DFT results

Task: estimate the PBE0-D3(BJ)//ωB97X-D3(BJ) result for the gas-phase dissociative ionization e⁻ + YCl3(OMe2) → YCl2(OMe2)⁺ + Cl + 2 e⁻ (remark: not checked against measurements).
Answer: thermochemical threshold energy at 0 K 10.98 eV

Task: estimate the r2SCAN with a full core hole result for an O atom (neighbours Ga at 1.84 Å (which has 4 O), Ga at 1.86 Å (4 O), In at 2.16 Å (6 O)) in In-Ga-Zn oxide (amorphous, 1:3:2 metal atomic ratio) (defect-free, melt-quenched sample 4, broadened by 1 eV, energy scale aligned to the experimental peak of ZnO) (remark: not checked against measurements; a learned potential made the glass).
Answer: peak cross-section of the O K-edge absorption (1st of 4 peaks) 1.10 Mb, peak cross-section of the O K-edge absorption (2nd of 4 peaks) 1.12 Mb, peak cross-section of the O K-edge absorption (3rd of 4 peaks) 0.55 Mb and peak cross-section of the O K-edge absorption (4th of 4 peaks) 0.46 Mb

Task: estimate the DD-r2SCAN result for a Mo interstitial defect in monoclinic hafnium oxide (#14) (overall spin moment 2 μB when the defect charge is +4, 1 μB when it is +3) (remark: the spin is unsure; an unsure charge correction; the host also self-traps holes; such barriers missed their lab check, and real ones can be far lower).
Answer: classical capture barrier from the configuration-coordinate curves (hole capture at charge +3) 0.74 eV and Marcus capture barrier (hole capture at charge +3) 0.70 eV

Q: What does scalar-relativistic r2SCAN give for an isolated pair of neutral Hf and Au atoms (lowest electronic state found)?
A: The highest occupied orbital energy (0.45 Å apart) is -3.62 eV, the highest occupied orbital energy (0.5 Å apart) is -2.86 eV, the highest occupied orbital energy (0.6 Å apart) is -3.96 eV, the highest occupied orbital energy (0.7 Å apart) is -3.97 eV, the highest occupied orbital energy (0.8 Å apart) is -4.28 eV and the highest occupied orbital energy (0.9 Å apart) is -4.30 eV.

Q: What does DD-PBE0 on HSE06 geometries give for interstitial Sc in diamond cubic Si (Fd-3m) (charge 0, spin 3/2, about Td symmetry, nucleus: Sc with 10 Si at 2.50 to 2.79 Å, part of the defect and with the most spin) (remark: the ground state is unsure; sensitive to the k-mesh)?
A: The net spin on the atom (in its Voronoi cell) is 0.591 electrons.

Q: What does transition-state theory on rev-vdW-DF2//r2SCAN+rVV10 give for the reaction Ta(NtBu)(NMe2)3 → Ta(NtBu)(NMe2)2* + NMe2* (Ta(NtBu)(NMe2)3 = (tert-butylimido)tris(dimethylamido)tantalum) on bare W(110) (1.13 nm² cell, gas at 10 Pa) (remark: this method missed its lab check on sticking probabilities)?
A: The log10 of the rate constant of the reaction from the adsorbed state in s⁻¹ (250 °C) is 10.8.

Q: What does PBEsol on HSE06 geometries give for an O vacancy (charge 0; 0.9 Å into the amorphous SiO2 from the interface at the Si face (0001) of 4H-SiC; nearest its centre are Si at 1.4 Å, Si at 1.5 Å and O at 2.4 Å) in a stack of nitrided SiO2 layer on the basal faces of 4H-SiC (remark: atoms' shifts narrowly missed their lab check; one small model of the interface)?
A: The initial-state C 1s binding-energy shift caused by the defect (one atom 2.8 Å from the defect's centre, the higher in value of 2 sorts there) is 0.22 eV, the initial-state C 1s binding-energy shift caused by the defect (one atom 2.9 Å from the defect's centre) is -0.01 eV, the initial-state N 1s binding-energy shift caused by the defect (one atom 3.1 Å from the defect's centre) is 0.12 eV, the initial-state O 1s binding-energy shift caused by the defect (one atom 3.3 Å from the defect's centre) is 0.05 eV, the initial-state Si 2p binding-energy shift caused by the defect (one atom 3.3 Å from the defect's centre) is -0.06 eV and the initial-state Si 2p binding-energy shift caused by the defect (one atom 3.4 Å from the defect's centre) is -0.05 eV.

Q: What does HSE06 ΔSCF on r2SCAN geometries give for Ga on In's site next to a vacancy of In in bixbyite In2O3 (Ia-3) (charge -3, on the In site with 6 O at 2.18 Å and the In site with 6 O at 2.13 to 2.23 Å, atom: Ga with 6 O at 1.87 to 2.21 Å, part of the defect) (remark: such values missed their lab check, which had only other elements)?
A: The core-level Ga 2p binding-energy shift (relative to Ga on In's site at charge 0) is -0.92 eV.

Q: What does RPBE on rescaled rev-vdW-DF2 geometries give for P in place of one Ni atom 0.2 Å below the Al/Ni-terminated NiAl(110) surface (P relaxes off the site) (remark: the same calculation in rev-vdW-DF2 missed its lab check on pure metals)?
A: The substitution energy (P taken from gaseous PH3 minus 3/2 H2, Ni returned to ferromagnetic solid Ni) is 0.54 eV and the segregation energy (from the like site 4.2 Å deep, negative if this site is favored) is -1.76 eV.

Q: What does r2SCAN+SOC give for Mo2Zr Laves phase (r²SCAN geometry)?
A: The mean Fermi velocity is 6.32 ×10⁵ m/s.

Q: What does optB88-vdW//rev-vdW-DF2 give for transfer of C2H5 from adsorbed Al(C2H5) to the Al/Ir-terminated IrAl(110) surface, leaving Al* (remark: this method puts whole depositions too far uphill)?
A: The reaction energy (each species adsorbed separately) is 0.75 eV.

Task: estimate the LDA on r2SCAN+rVV10 geometries result for a short-circuited Rh(111)/Hf0.5Zr0.5O2(111)/Rh(111) capacitor with the film in the ferroelectric Pca2_1 phase (6 cation planes thick, ordered alloy, fcc Rh strained to fit the film, abrupt single-domain model, polarization counted from cubic fluorite, polarized from bottom to top, with one O vacancy just above cation plane 5 from the bottom (by its place in the cubic fluorite), on a site that is fourfold in the bulk, one per 45 Å², neutral cell) (remark: not checked against measurements).
Answer: vacancy formation energy (relative to O2 at 0 K, uncorrected) 5.85 eV

Task: estimate the rev-vdW-DF2 on r2SCAN+rVV10 geometries result for lone iridium adatom on suspended monolayer graphene with a subnanometre pore of one missing C6 ring, its 6 rim atoms replaced by oxygen (remark: the same calculation in r2SCAN+rVV10 missed its lab check).
Answer: energy relative to the free atom (at the transition state for passing through) -0.08 eV and energy relative to an adatom on the pristine sheet (at the transition state for passing through) 1.42 eV

Q: What does HSE06 on r2SCAN+rVV10 geometries give for a substrate-free Hf0.5Zr0.5O2 film with a thickness of 4 cation layers, cut parallel to the (101) plane of the polar Pca21 crystal (polar c axis, layer-by-layer Hf/Zr ordering, OH⁻ and H⁺ adsorbed on the positive and negative faces respectively, each at 1 per 37 Å²) (remark: not checked against measurements; sensitive to the arrangement of H; the k-mesh can miss a band edge)?
A: The electron affinity (from the bulk band edge, polarization's positive face) is 1.28 eV and the electron affinity (from the bulk band edge, polarization's negative face) is 1.44 eV.

Q: What does optB88-vdW//rev-vdW-DF2 give for the reaction SiHF* → SiH* + F* on Si-terminated C54-TiSi2(111) precovered with 17.6 Si per nm² (1.36 nm² cell) (remark: the same calculation in rev-vdW-DF2 missed its lab check on clean surfaces' barriers; the surface itself rearranges; the layer rearranges into a lower form than its reference; the layer has a lower arrangement that the search missed; the search may have missed a lower arrangement of the layer)?
A: The activation barrier from the adsorbed reactant is 1.05 eV.

Task: estimate the HSE06 hybrid DFT result for a H interstitial defect complexed with a N atom occupying a C lattice site in 4H-silicon carbide (#186) (4H polytype, charge +1, spin 1/2, on the quasi-cubic site of C, about Cs symmetry, nucleus: Si with 4 C at 1.88 to 1.89 Å, 3.99 Å from the atom with the most spin) (remark: this charge is never the stable one).
Answer: net spin on the atom (in its Voronoi cell) 0.013 electrons, net s spin on the atom (in its PAW sphere) 0.003 electrons, net p spin on the atom (in its PAW sphere) 0.007 electrons and net d spin on the atom (in its PAW sphere) 0.001 electrons

Q: What does optB88-vdW//rev-vdW-DF2 give for the surface reaction BC(ads) → B(ads) + C(ads) on Mo(110) (remark: not checked against measurements)?
A: The reaction energy (each species adsorbed separately) is 0.50 eV.

Task: estimate the transition-state theory on optB88-vdW//r2SCAN+rVV10 result for the reaction [C4H9S]* + Hf(NMe2)4 → NMe2* + [C4H9S]Hf(NMe2)3 (Hf(NMe2)4 = tetrakis(dimethylamido)hafnium) at a full inhibitor layer of butanethiol (bound by BuSH → C4H9S* + ½ H2; 5.6 per nm²), less one molecule per cell, on bare TiN(100) (1.78 nm² cell, gas at 10 Pa) (remark: not checked against measurements; from a constrained structure, not a true saddle; its electronic state is in doubt; the reference layer relaxed to a lower form; with estimated vibrations).
Answer: Arrhenius activation energy of the reaction from the adsorbed state (250 °C) 3.41 eV and log10 of the rate constant of the reaction from the adsorbed state in s⁻¹ (250 °C) -25.0

Q: What does transition-state theory on HSE06-D3(BJ)//r2SCAN+rVV10 with a ωB97M-V cluster correction give for the etch step (*NH)2(*O)SiF + H2O(g) → (*NH)2SiF(OH) + *OH (H2O breaking the Si-O back bond; NH in place of two of the site's O neighbours) on α-cristobalite SiO2(101) with 4.9 single silanols per nm² (1.63 nm² cell) (remark: r2SCAN+rVV10 missed its lab check on barriers)?
A: The log10 of the rate of crossing the barrier in s⁻¹ (from the gas at 1 Torr, per free site, 25 °C) is -21.4, the log10 of the rate of crossing the barrier in s⁻¹ (from the gas at 1 Torr, per free site, 250 °C) is -11.5, the log10 of the rate of crossing the barrier in s⁻¹ (from the gas at 1 Torr, per free site, 600 °C) is -6.1, the log10 of the rate constant of crossing the barrier in s⁻¹ (from the adsorbed state, 25 °C) is -21.0, the log10 of the rate constant of crossing the barrier in s⁻¹ (from the adsorbed state, 250 °C) is -6.9 and the log10 of the rate constant of crossing the barrier in s⁻¹ (from the adsorbed state, 600 °C) is 0.6.

Task: estimate the ωB97M-V//ωB97X-D3(BJ) result for dissociative electron ionisation of isolated Pb(OH)3 (products: Pb(OH)2, OH⁺, 2 e⁻) (remark: not checked against measurements).
Answer: thermochemical threshold energy at 0 K 13.86 eV

Task: estimate the HSE06 hybrid DFT result for a near-interface Ga dangling bond with three N back-bonds at SiO2 on both polar faces of GaN (Ga-face GaN(0001)/SiO2, interface no. 1, 0.7 Å on the GaN side) (remark: one site in one model).
Answer: net spin moment (charge state 0) 1 μB, length of the Ga atom's shortest bond, to N (charge state 0) 1.957 Å, intrinsic atomic orbital (IAO) charge of the Ga atom (charge state 0) 0.62 e and largest Hirshfeld spin of one atom, on Ga (charge state 0) 0.52 μB

Q: What does RPBE//rev-vdW-DF2 give for the reaction Rh(CH2CHCH2)3(g) + 51/4 O2(g) → Rh(s) + 9 CO2(g) + 15/2 H2O(g) (remark: this method missed its lab check, putting depositions too far uphill)?
A: The electronic reaction energy is -53.53 eV, the reaction free energy with each gas at 1 bar (200 °C) is -54.73 eV, the reaction free energy with each gas at 1 bar (300 °C) is -55.06 eV and the reaction free energy with each gas at 1 bar (400 °C) is -55.39 eV.

Q: What does transition-state theory on ωB97M-V//r2SCAN+rVV10 give for the reaction N-[C3H7Cl2Si]* + Hf(NMe2)4 → N-Hf(NMe2)3* + [C3H7Cl2Si]NMe2 (Hf(NMe2)4 = tetrakis(dimethylamido)hafnium) at a full inhibitor layer of trichloro(propyl)silane (bound by Si(nPr)Cl3 + H* → SiC3H7Cl2* + HCl; 2.6 per nm²), less one molecule per cell, on a-Si3N4 with 4.3 NH2/nm² and 4.3 NH/nm² (10 Pa gas pressure, 1.16 nm² cell) (remark: not checked against measurements; a higher saddle may lie on the way; from a constrained structure, not a true saddle; its edge-sharing tetrahedra may be unusually reactive; one patch of a glass that a learned potential made; the slab has a lower form; with estimated vibrations)?
A: The log10 of the rate constant of the reaction from the adsorbed state in s⁻¹ (250 °C) is -14.9.

Task: estimate the harmonic transition-state theory on rev-vdW-DF2 result for SiH3I* → SiH2I* + H* on the Si-terminated TaSi2(10-12) surface (remark: this method missed its lab check on barriers; it probably has a faster way to split; the saddle is mainly another motion than the bond's breaking).
Answer: log10 of the forward rate constant in s⁻¹ (200 °C) 11.2, log10 of the forward rate constant in s⁻¹ (300 °C) 11.4, log10 of the forward rate constant in s⁻¹ (400 °C) 11.5, log10 of the backward rate constant in s⁻¹ (300 °C, per site at unit coverages) 3.3 and log10 of the reaction probability per collision from the gas (300 °C) -0.8